First-principles data

Within r²SCAN, an O atom (neighbours Zn at 1.93 Å (which has 4 O), Zn at 1.99 Å (4 O), Zn at 2.17 Å (4 O), In at 2.21 Å (4 O); 2.41 Å from the defect) at an O vacancy holding two H (charge +1; as two H on metals; the missing O was bonded to 2 In, 1 Ga and 1 Zn; nearest metals In at 2.1 Å, Zn at 2.2 Å, Ga at 2.3 Å, In at 2.7 Å and Zn at 3.1 Å) in a-InGaZnO$_{4}$ (remark: a learned potential made the glass; the structure isn't a minimum in HSE06; this form is never the stable one in HSE06) is found to have a s-orbital spin population in the atom's PAW sphere of 0.006 electrons and a p contribution to the atom's net spin in its projector augmented-wave (PAW) sphere of 0.126 electrons.